Compound, Space group, System, Theory, Remark, Result
Li2AgIn, No. 225, -, r2SCAN meta-GGA, -, DOS near E_F (about ±0.2 eV) 0.288 states/eV per atom; ⟨v_F⟩ 11.54 10⁵ m/s; VRH shear modulus G 19.12 GPa; Young's modulus (Voigt–Reuss–Hill average) 49.49 GPa; elastic stiffness coefficient c11 47.54 GPa; elastic stiffness coefficient c12 36.36 GPa
rock-salt barium monosulfide, No. 225, "under uniaxial strain of +2% in the [110] direction, other dimensions fixed", PET-OMAD-S (machine-learned potential), -, strain energy 2.921 meV per atom; uniaxial stress σ (positive in tension) 1.437 GPa
W2Sn2S7Se, No. 6, -, r2SCAN+D3(BJ), -, atomic volume 21.2 Å³ per atom
Ge3Si, P-4m2, -, SevenNet-0 (machine-learned potential), without LO-TO splitting, maximum zone-center phonon frequency (no LO-TO splitting) 321 cm^-1
chalcopyrite MgSiN2, I-42d, -, SevenNet-0 (machine-learned potential), -, atomic volume 10.8 Å³ per atom
PdAgCuIn, No. 156, -, DFT (PBE), -, DOS near E_F (about ±0.2 eV) 0.343 states/eV per atom; ⟨v_F⟩ 8.323 10⁵ m/s
rubidium hydroxide (RbOH), No. 63, -, revPBE, -, atomic volume 21.0 Å³ per atom
ZrSnSSe3, No. 156, ε_biax = +2% in the (0001) plane, PBE+D3(BJ), -, strain energy 7.801 meV per atom; mean in-plane normal stress in the tension-positive convention 2.504 GPa
Zr2Mo2C3Si, No. 186, -, PET-MAD-S 1.6 (machine-learned potential), -, atomic volume 12.9 Å³ per atom
ordered MoS0.5Se1.5, -, "nanosheet, uniaxially strained by +3.2% along a shortest lattice vector, transverse dimensions unchanged", DFT (PBE), doubtful, electron affinity χ 4.06 eV
Nb2VN3, No. 187, ε_biax = +1.2% in the (0001) plane, rSCAN, -, DOS near E_F (about ±0.4 eV) 0.180 states/eV per atom
Zr3Si3N8, No. 146, -, PET-OMat-S (machine-learned potential), -, atomic volume 12.0 Å³ per atom